We ran detailed balance with unit sticking on r2SCAN+rVV10//rev-vdW-DF2 on surface-bound CH₃C(CH₃)NCHCH₂ on aluminum-terminated Ni₂Al₃(10-11) (remark: the same calculation in rev-vdW-DF2 missed its lab check on binding energies) and found that its log10 of the desorption rate constant in s⁻¹ at 200 °C is -11.7, its log10 of the desorption rate constant in s⁻¹ at 300 °C is -6.2 and its log10 of the desorption rate constant in s⁻¹ at 400 °C is -2.3.